| crystal | space group | case | theory | result |
|---|---|---|---|---|
| Pt$_3$PdSe$_8$ | - | nanosheet | hybrid DFT (HSE06) | a 7.375 angstrom; distance between the outermost atomic planes 2.613 angstrom |
| orthorhombic Ti$_4$Nb$_3$Pd | Pmmm | - | DFT (r2SCAN) | a 3.227 angstrom; b 4.571 angstrom; unit-cell edge length c 9.110 angstrom |
| tetragonal Cd$_2$SnSe$_4$ | I$\bar{4}$2m | Br$_\text{Se}$ center, sublattice concentration 1/20 | hybrid DFT (HSE06) | a 6.127 angstrom; unit-cell edge length c 11.45 angstrom; average distance from the dopant site to its 3 nearest neighbors 2.868 angstrom; change in average atomic volume 0.889 % |
| monoclinic TaMoS$_3$Se | Cm | Cl$_\text{S}$ center (site 1 of 3), sublattice concentration 1/18 | r2SCAN+D3(BJ) | a 12.44 angstrom; b 3.285 angstrom; unit-cell edge length c 5.696 angstrom; average distance from the dopant site to its 3 nearest neighbors 2.506 angstrom; change in average atomic volume 0.189 % |